| crystal | system | functional | remark | result |
|---|---|---|---|---|
| a free-standing (110) film of 8 cation layers cut from cubic (Fm-3m) ZrO2 | bare | PBEsol on r2SCAN+rVV10 geometries | not checked against measurements; the film left that phase as it relaxed, and what it became depends on the search | excess energy per surface area (mean of both faces, relative to the crystal) 1.195 J/m²; energy relative to the bulk monoclinic (P21/c) phase 483.6 meV per cation; magnitude of the difference between its faces' vacuum levels 0.00 eV |
| unsupported 5-cation-layer (111) slab cleaved from ferroelectric o-HfO₂ (Pca21) | polar axis c, with 1 × (3 O replaced by 2 N) on each face per 45 Å² cell | one-shot HSE06 on r2SCAN+rVV10 orbitals and geometries | not checked against measurements; includes the effect of the field from its faces' net charge | excess energy per surface area (mean of both faces, relative to the crystal and free NH3 and H2O at 0 K) 3.084 J/m²; energy relative to the bulk monoclinic (P21/c) phase and free NH3 and H2O at 0 K 936.4 meV per cation; energy change from the bare film (per 3 O replaced by 2 N, taking up NH3 and giving off H2O, negative if favorable) 4.841 eV |
| unsupported 8-cation-layer (011) slab cleaved from ferroelectric o-Hf₀.₅Zr₀.₅O₂ (Pca21) | polar axis c, Hf and Zr in alternate planes, with 1 HF taken up on each face per 37 Å² cell | LDA on r2SCAN+rVV10 geometries | not checked against measurements; includes the effect of the field from its faces' net charge; it may have no barrier to the lower form; only metastable | excess energy per surface area (mean of both faces, relative to the crystal and free HF at 0 K) 0.746 J/m²; energy relative to the bulk monoclinic (P21/c) phase and free HF at 0 K 261.5 meV per cation |